Calculated properties

Task: estimate the LAK on r2SCAN geometries result for an O atom (bonded to 1 In, 1 Ga and 1 Zn; 3.83 Å from the defect) (the lower in coupling of 2 such) at an O vacancy (charge +2; the missing O was bonded to 2 In and 1 Zn; nearest metals Zn at 2.0 Å, In at 2.5 Å, In at 2.6 Å, Zn at 2.8 Å and Zn at 3.0 Å) in a-InGaZnO4 cooled at a rate of 270 × 10¹² K/s (remark: such values missed their lab check; a learned potential made the glass; includes a lasting rearrangement of the glass; the sign means little, as η is near 1).
Answer: ¹⁷O quadrupolar coupling constant C_Q 4.08 MHz

Task: estimate the HSE06 on r2SCAN geometries result for an O atom (bonded to 2 In, 1 Ga and 1 Zn; to 2 In, 2 Ga and 1 Zn without the defect; 2.46 Å from the defect) at an O vacancy holding one H (charge +1; as H on metal; the missing O was bonded to 2 In and 1 Ga; nearest metals Ga at 1.7 Å, In at 2.2 Å, In at 2.3 Å, Zn at 2.7 Å and Zn at 3.5 Å) in a-In–Ga–Zn–O with cation ratio In:Ga:Zn = 4:2:3 (remark: such values missed their lab check; a learned potential made the glass).
Answer: ¹⁷O quadrupolar coupling constant C_Q 2.56 MHz